Calculated properties

Calculations on the reaction O-H* + SiH2(NEt2)2 → O-SiH2(NEt2)* + HNEt2 (first ligand exchange) on hydroxylated m-HfO2(001) with 7.6 bridging OH per nm² (1.06 nm² surface cell) with rev-vdW-DF2//r2SCAN+rVV10 (remark: r2SCAN+rVV10 missed its lab check on barriers; crowded by its periodic images) yield an activation energy measured from the first image of the path of 0.07 eV, an energy of the activated complex with the isolated reactants taken as zero of -0.96 eV and a reverse barrier (from the adsorbed state) of 0.36 eV.